DFT (r2SCAN) run on a-GaZnO (Ga:Zn = 5:1), O atom (bonded to 3 Ga; 2.87 Å from the defect) (the higher in shift of 2 such) at an O vacancy holding one H (charge +1; as H on metal; the missing O was bonded to 3 Ga and 1 Zn; nearest metals Ga at 1.7 Å, Ga at 2.1 Å, Ga at 2.3 Å, Zn at 2.8 Å and Ga at 3.5 Å) (remark: not checked against measurements; a learned potential made the glass; without the cell's charged background, about 0.2 eV higher per unit of positive charge; with the core hole its sign may differ) finished: initial-state O 1s binding-energy shift (relative to its element's mean in the defect-free film) = 0.56 eV, initial-state O 1s binding-energy shift (relative to the same atom without the defect) = 0.44 eV
RPBE//rev-vdW-DF2 run on reaction Ti(N(CH3)2)3(Cp)* → Ti(N(CH3)2)3* + (Cp)* on Si-terminated C54-TiSi2(111) precovered with 13.2 H per nm², in-plane cell area 1.82 nm² (remark: the surface itself rearranges; counts from the reactant's rearranged layer; the top may be too high, as its layer is in a higher form than the reactant's; the search may have missed a lower arrangement of the layer; may include a further rebuilding of the surface) finished: energy of the transition state relative to the gas-phase reactant = 2.52 eV
rev-vdW-DF2 run on BN (space group P63/mmc), layered hexagonal structure, in tension along [10-10], other stresses relaxed (remark: the same calculation in r2SCAN+rVV10 missed its lab check) finished: ideal tensile strength (first peak of the true stress) = 87.0 GPa
rev-vdW-DF2 run on the reaction O2* → 2 O* on Rh(211) precovered with 1.7 (Cp) per nm², 1.78 nm² cell (remark: this method missed its lab check on clean surfaces' barriers; the search may have missed a lower arrangement of the layer) finished: reverse activation barrier from the separately adsorbed products = 2.63 eV